First-principles data

When Sr3AgAl3 [C2/m] is calculated with DFT-r2SCAN, the absorption of a small sphere in water (400 to 700 nm) is 27 μm²/μm³ and the absorption of a small sphere in water (700 to 1350 nm) is 7.5 μm²/μm³.
When BaLaNi2 [Amm2] is calculated with DFT-r2SCAN, the absorption of a small sphere in water (400 to 700 nm) is 18 μm²/μm³ and the absorption of a small sphere in water (700 to 1350 nm) is 6.1 μm²/μm³.
We ran DFT-r2SCAN on PaCuSi [P63/mmc] and found that its absorption of a small sphere in water (400 to 700 nm) is 16 μm²/μm³ and its absorption of a small sphere in water (700 to 1350 nm) is 5.0 μm²/μm³.
We ran DFT-r2SCAN on Ta4Sn [C2/m] and found that its absorption of a small sphere in water (400 to 700 nm) is 11 μm²/μm³ and its absorption of a small sphere in water (700 to 1350 nm) is 4.1 μm²/μm³.
When Sr2Au7Bi [P-4m2] is calculated with DFT-r2SCAN, the absorption of a small sphere in water (400 to 700 nm) is 27 μm²/μm³ and the absorption of a small sphere in water (700 to 1350 nm) is 5.2 μm²/μm³.
We ran DFT-r2SCAN on Mg6In5Ge [P2/m] and found that its absorption of a small sphere in water (400 to 700 nm) is 7.8 μm²/μm³ and its absorption of a small sphere in water (700 to 1350 nm) is 2.4 μm²/μm³.
When Y5PtS4 [I4/mmm] is calculated with DFT-r2SCAN, the absorption of a small sphere in water (400 to 700 nm) is 37 μm²/μm³ and the absorption of a small sphere in water (700 to 1350 nm) is 8.6 μm²/μm³.
When Zr4C3N [Pm-3m] is calculated with DFT-r2SCAN, the absorption of a small sphere in water (400 to 700 nm) is 14 μm²/μm³ and the absorption of a small sphere in water (700 to 1350 nm) is 11 μm²/μm³.
We ran DFT-r2SCAN on D019 Fe3Ge [P63/mmc] and found that its absorption of a small sphere in water (400 to 700 nm) is 15 μm²/μm³ and its absorption of a small sphere in water (700 to 1350 nm) is 6.0 μm²/μm³.
When RhPdAuBi [F-43m] is calculated with DFT-r2SCAN, the absorption of a small sphere in water (400 to 700 nm) is 16 μm²/μm³ and the absorption of a small sphere in water (700 to 1350 nm) is 5.6 μm²/μm³.
We ran DFT-r2SCAN on Sc3AgN [Imma] and found that its absorption of a small sphere in water (400 to 700 nm) is 17 μm²/μm³ and its absorption of a small sphere in water (700 to 1350 nm) is 7.4 μm²/μm³.
When Fe2NiRh [I4/mmm] is calculated with DFT-r2SCAN, the absorption of a small sphere in water (400 to 700 nm) is 11 μm²/μm³ and the absorption of a small sphere in water (700 to 1350 nm) is 4.9 μm²/μm³.
We ran r²SCAN+rVV10 on Bi (elemental bismuth) [Cmmm] and found that its absorption of a small sphere in water (400 to 700 nm) is 2.0 μm²/μm³ and its absorption of a small sphere in water (700 to 1350 nm) is 0.40 μm²/μm³.
We ran DFT-r2SCAN on Zr2NiP [P21/m] and found that its absorption of a small sphere in water (400 to 700 nm) is 14 μm²/μm³ and its absorption of a small sphere in water (700 to 1350 nm) is 6.6 μm²/μm³.
We ran DFT-r2SCAN on Mn2TeSe2 [Immm] and found that its absorption of a small sphere in water (400 to 700 nm) is 27 μm²/μm³ and its absorption of a small sphere in water (700 to 1350 nm) is 11 μm²/μm³.
When TaNb3In2C2 [P3m1] is calculated with DFT-r2SCAN, the absorption of a small sphere in water (400 to 700 nm) is 10 μm²/μm³ and the absorption of a small sphere in water (700 to 1350 nm) is 6.1 μm²/μm³.
When Ag3F [Pmm2] is calculated with DFT-r2SCAN, the absorption of a small sphere in water (400 to 700 nm) is 46 μm²/μm³ and the absorption of a small sphere in water (700 to 1350 nm) is 1.9 μm²/μm³.
When AgAu8Zn6 [R-3] is calculated with DFT-r2SCAN, the absorption of a small sphere in water (400 to 700 nm) is 18 μm²/μm³ and the absorption of a small sphere in water (700 to 1350 nm) is 2.3 μm²/μm³.
When Ca3Ni2In7 [Cmmm] is calculated with DFT-r2SCAN, the absorption of a small sphere in water (400 to 700 nm) is 21 μm²/μm³ and the absorption of a small sphere in water (700 to 1350 nm) is 3.9 μm²/μm³.
When WMo3Te2Se2S4 [P3m1] is calculated with r²SCAN+rVV10, the absorption of a small sphere in water (400 to 700 nm) is 5.7 μm²/μm³ and the absorption of a small sphere in water (700 to 1350 nm) is 0.95 μm²/μm³.
We ran DFT-r2SCAN on CuNiSe3 [C2/m] and found that its absorption of a small sphere in water (400 to 700 nm) is 22 μm²/μm³ and its absorption of a small sphere in water (700 to 1350 nm) is 4.5 μm²/μm³.
We ran DFT-r2SCAN on Mo3Cr [Cmmm] and found that its absorption of a small sphere in water (400 to 700 nm) is 8.7 μm²/μm³ and its absorption of a small sphere in water (700 to 1350 nm) is 2.9 μm²/μm³.
We ran DFT-r2SCAN on Ir4PtGa5 [P4/mmm] and found that its absorption of a small sphere in water (400 to 700 nm) is 18 μm²/μm³ and its absorption of a small sphere in water (700 to 1350 nm) is 6.2 μm²/μm³.
We ran DFT-r2SCAN on Y3Ni4B4N3 [I4/mmm] and found that its absorption of a small sphere in water (400 to 700 nm) is 20 μm²/μm³ and its absorption of a small sphere in water (700 to 1350 nm) is 11 μm²/μm³.
When NiPdGaAl [F-43m] is calculated with DFT-r2SCAN, the absorption of a small sphere in water (400 to 700 nm) is 21 μm²/μm³ and the absorption of a small sphere in water (700 to 1350 nm) is 7.4 μm²/μm³.
When La8AsP3S4 [R-3m] is calculated with r²SCAN+rVV10, the absorption of a small sphere in water (400 to 700 nm) is 9.0 μm²/μm³ and the absorption of a small sphere in water (700 to 1350 nm) is 26 μm²/μm³.
When CaAg9Bi2 [R-3m] is calculated with DFT-r2SCAN, the absorption of a small sphere in water (400 to 700 nm) is 24 μm²/μm³ and the absorption of a small sphere in water (700 to 1350 nm) is 3.6 μm²/μm³.
We ran DFT-r2SCAN on SrMg4Ga2 [Cmmm] and found that its absorption of a small sphere in water (400 to 700 nm) is 15 μm²/μm³ and its absorption of a small sphere in water (700 to 1350 nm) is 5.1 μm²/μm³.
We ran DFT-r2SCAN on La9Mg5Ni4 [P4/mmm] and found that its absorption of a small sphere in water (400 to 700 nm) is 20 μm²/μm³ and its absorption of a small sphere in water (700 to 1350 nm) is 5.4 μm²/μm³.
We ran r²SCAN+rVV10 on GaZr2Te4 [C2/m] and found that its absorption of a small sphere in water (400 to 700 nm) is 13 μm²/μm³ and its absorption of a small sphere in water (700 to 1350 nm) is 5.7 μm²/μm³.
We ran DFT-r2SCAN on Nb6MoSn [Pm-3] and found that its absorption of a small sphere in water (400 to 700 nm) is 12 μm²/μm³ and its absorption of a small sphere in water (700 to 1350 nm) is 2.8 μm²/μm³.
When Sc3Sb2O2 [C2/m] is calculated with DFT-r2SCAN, the absorption of a small sphere in water (400 to 700 nm) is 12 μm²/μm³ and the absorption of a small sphere in water (700 to 1350 nm) is 5.0 μm²/μm³.